Calculations on monoclinic SrCa3V4O12 [#6] with r²SCAN+U shifted to the HSE06 gap yield a zero-frequency electronic refractive index of 2.51, an ε_inf of 6.30, a refractive index at 589 nm of 2.86, a birefringence in the long-wavelength limit of 0.269, an optical birefringence at 589 nm of 0.609 and a lowest photon energy with direct absorption coefficient α_dir ≥ 1 μm⁻¹ of 1.90 eV.
Calculations on hexagonal Ba2Mn2Sb2O [#194] with r²SCAN+rVV10 shifted to the HSE06 gap yield a zero-frequency electronic refractive index of 3.04, an ε_inf of 9.25, a refractive index at 589 nm of 3.87, a birefringence in the long-wavelength limit of 0.374, an optical birefringence at 589 nm of 1.334 and a lowest photon energy with direct absorption coefficient α_dir ≥ 1 μm⁻¹ of 1.64 eV.
With r²SCAN+U shifted to the HSE06 gap, we obtain for inverse spinel MgFe2O4 [#91] a zero-frequency electronic refractive index of 2.10, an ε_inf of 4.42, a refractive index at 589 nm of 2.20, a birefringence in the long-wavelength limit of 0.014, an optical birefringence at 589 nm of 0.017 and a V-number of 15. Experimentally, MgFe2O4 (spinel, Fd-3m) has a refractive index of 2.35 (at 589 nm).
With r²SCAN shifted to the HSE06 gap, we obtain for monoclinic RbSr2NpO6 [#14] a zero-frequency electronic refractive index of 1.90, an ε_inf of 3.61, a refractive index at 589 nm of 1.95, a birefringence in the long-wavelength limit of 0.036, an optical birefringence at 589 nm of 0.037 and a V-number of 23.